DFT results

Crystal; Method; Conduction band offset of Al0.75Ga0.25As0.875Sb0.125 with respect to Al0.0625Ga0.9375As0.8125Sb0.1875 [eV]; Valence band offset of Al0.0625Ga0.9375As0.8125Sb0.1875 with respect to Al0.75Ga0.25As0.875Sb0.125 [eV]; Calculated E_g(Al0.0625Ga0.9375As0.8125Sb0.1875) [eV]; Calculated E_g(Al0.75Ga0.25As0.875Sb0.125) [eV]
Al0.0625Ga0.9375As0.8125Sb0.1875/Al0.75Ga0.25As0.875Sb0.125 interface on a (001) In0.8125Ga0.1875P substrate; HSE06+SOC; 0.402; 0.381; 0.871; 1.65